Calculated properties

Calculations on La3BiO6 (P3m1, trigonal) with DFT-r2SCAN yield a crystal density of 7.40 g/cm^3, a signed distance to the hull of all other phases (positive above) of 46 meV per atom and an atomization energy per atom of 6.16 eV/atom.

With PBEsol+DMFT at 600 K, we obtain for LaMn7O12 (Im-3) (double counting: following, kelvin: 600) a relative DMFT spectral weight of the magnetic ions at the poorer gap edge (taken as 0 for no gap or a gap set by a wide band) of 0.0 % and a site-averaged persistent magnetic moment μ_Mn in DMFT of 3.9 Bohr magnetons.

Calculations on V3Fe9Al2Si2 (P4mm) with DFT-PBE yield a ΔEf of -0.42 eV/atom.

With PBEsol+DMFT at 600 K, we obtain for La2V2O3Se2 (I4/mmm) (double counting: following, kelvin: 600) a magnetic-ion contribution to the states at the poorer edge of that gap of 82 %.